DFT results

Compound & Space group & System & Method & Remark & Result \\
\hline
HfZrPtSe6 & Cm & sheet, 2 layers & mBEEF & - & ionisation energy 5.84 eV \\
CaTaGe & P4/nmm, #129 & (101) face, 7.2 Å thick film & DFT-HSE06 & - & vacuum work function 2.25 eV \\
Pd$_{2}$Ag$_{7}$ & P-62m, #189 & - & DFT-PBEsol & - & near-Fermi-level density of states (DOS, window half-width ≈ 0.4 eV) 0.312 states/eV per atom \\
TiAuAl & I4mm, #107 & (110) face, 8.3 Å thick film & WC & - & vacuum work function 4.37 eV \\
hexagonal InGaO3 & P63/mmc & Pb substituting for In, 16.7% Pb & DFT-PBEsol & doubtful & net spin magnetization integrated over the cell 0.125 Bohr magnetons; largest single-site spin moment (m$_{max}$) 0.028 Bohr magnetons \\
CsAuTe & - & slab model of the (001) surface, thickness ≈ 14 Å, Rb substituted for the outermost Cs & HSE12s & - & ionisation energy 4.31 eV \\
FeCo$_{3}$B$_{4}$ & Pm, #6 & neutral vacant iron site, 32-atom cell, chemical potentials of the pure elements & PET-OMat-S (machine-learned potential) & - & defect formation energy 1.58 eV \\
β-lead(IV) oxide & P4$_{2}$/mnm, #136 & substitutional platinum impurity at the lead site, on 1 of 8 sublattice sites & DFT-r2SCAN & - & energy of substitution 1.25 eV \\